DFT results

compound  space group  theory  result
Cs5I4F  I4  r2SCAN+rVV10  average QTAIM atomic volume of Cs 40.8 Å^3; average QTAIM atomic volume of I 62.3 Å^3; average QTAIM atomic volume of F 21.0 Å^3
hexagonal In6Pd3Ba2  #189  r²SCAN  average QTAIM atomic volume of Ba 27.5 Å^3; average QTAIM atomic volume of Pd 26.4 Å^3; average QTAIM atomic volume of In 25.7 Å^3
tetragonal AlCuAsO  #129  r²SCAN  average QTAIM atomic volume of Cu 11.9 Å^3; average QTAIM atomic volume of Al 6.2 Å^3; average QTAIM atomic volume of As 23.7 Å^3; average QTAIM atomic volume of O 12.4 Å^3
Ca2Ni3PtSb4  P-4m2  r²SCAN  average QTAIM atomic volume of Ca 14.3 Å^3; average QTAIM atomic volume of Ni 16.2 Å^3; average QTAIM atomic volume of Pt 24.6 Å^3; average QTAIM atomic volume of Sb 25.5 Å^3
Na3HoCl6  P21/c  r2SCAN+rVV10  average QTAIM atomic volume of Na 9.5 Å^3; average QTAIM atomic volume of Ho 14.4 Å^3; average QTAIM atomic volume of Cl 33.0 Å^3
LaYNiRh  Amm2  r²SCAN  average QTAIM atomic volume of La 22.8 Å^3; average QTAIM atomic volume of Y 16.5 Å^3; average QTAIM atomic volume of Ni 21.4 Å^3; average QTAIM atomic volume of Rh 26.7 Å^3
tetragonal NiMgY2  #123  r²SCAN  average QTAIM atomic volume of Y 19.3 Å^3; average QTAIM atomic volume of Mg 28.3 Å^3; average QTAIM atomic volume of Ni 26.9 Å^3
Y4SiTe2S  P2/m  r2SCAN+rVV10  average QTAIM atomic volume of Y 16.4 Å^3; average QTAIM atomic volume of Si 34.1 Å^3; average QTAIM atomic volume of Te 39.4 Å^3; average QTAIM atomic volume of S 29.1 Å^3